Computed values

| Formula | Symmetry | Case | Theory | Lowest zone-center optical phonon frequency (negative if imaginary) [cm^-1] |
|---|---|---|---|---|
| Be$_2$HgCd$_2$Te$_5$ | #160 | - | DFT (r2SCAN) | 20.29 |
| Os$_2$BaO$_6$ | #162 | - | DFT (r2SCAN) | 15.22 |
| La$_4$O | #221 | -1.6% isotropic strain within the (110) plane | DFT (PBEsol) | 76.54 |
| AlInBSb$_3$ | #156 | - | DFT-LDA | 35.47 |